Calculated properties

When a free-standing (001) film of 6 cation layers cut from polar orthorhombic (Pca21) ZrO2 (polar axis c, 1×2 cell, with 2 × (OH⁻ added on the positive face and H⁺ added on the negative face), doped with 1 Ba for Zr and 1 O vacancy per 53 Å² cell, dopants in the outermost cation layer at the polarization's positive face) is calculated with PBEsol on r2SCAN+rVV10 geometries (remark: not checked against measurements; includes a lasting rearrangement of the host), the doping energy per Ba atom, rock-salt BaO source and m-ZrO₂ sink is -1.755 eV per Ba.
We ran one-shot HSE06 on r2SCAN+rVV10 orbitals and geometries on a (100) slab in vacuum with 7 cation layers cleaved from bulk rock-salt MgO (space group Fm-3m) (3×3 cell, bare, 1 Ba_Mg per 79 Å² cell, dopants in the middle layers) (remark: not checked against measurements) and found that its solution energy (taking up rock-salt BaO and giving off rock-salt MgO) is 5.483 eV per Ba.
When a free-standing (001) film of 6 cation layers cut from monoclinic (P21/c) HfO2 (2×1 cell, bare, doped with 1 Ba for Hf and 1 O vacancy per 53 Å² cell, dopants in the outermost cation layer) is calculated with LDA on r2SCAN+rVV10 geometries (remark: not checked against measurements; includes a lasting rearrangement of the host), the doping energy per Ba atom, rock-salt BaO source and m-HfO₂ sink is -2.161 eV per Ba and the ΔE_vac(doped) − ΔE_vac(undoped) with ΔE_vac taken as dopant-side face minus far face is -1.78 eV.
When a free-standing (101) film of 6 cation layers cut from tetragonal (P42/nmc) Hf0.5Zr0.5O2 (indexed on a 3.6 × 3.6 × 5.2 Å cell, Hf and Zr in alternate planes, bare, doped with 1 Ba for Hf and 1 O vacancy per 45 Å² cell, dopants in the middle layers) is calculated with LDA on r2SCAN+rVV10 geometries (remark: not checked against measurements; includes the doped film's leaving its phase), the doping energy per Ba atom, rock-salt BaO source and m-HfO₂ sink is 0.404 eV per Ba and the absolute change in vacuum-level offset upon doping is 0.36 eV.